crystal & case & theory & remark & base-10 logarithm of the product desorption rate constant in s⁻¹ at 250 °C \\
\hline
amorphous SiO2 with 4.1 OH/nm² & reaction [C4H9O3P]H* + Hf(MeCp)2Me(OMe) → [C4H9O3P]Hf(MeCp)2(OMe)* + CH4 (Hf(MeCp)2Me(OMe) = methoxo(methyl)bis(methylcyclopentadienyl)hafnium) at a full inhibitor layer of butylphosphonic acid (bound by BuPO3H2 + OH* → PC4H10O3* + H2O; 3.4 per nm²), A = 1.45 nm², P = 10 Pa & transition-state theory on HSE06-D3(BJ)//r2SCAN+rVV10 & not checked against measurements; a spectator ligand has slipped on or left its metal; one patch of a glass that a learned potential made; the separated products may be too high; the slab has a lower form; with estimated vibrations & 6.2 \\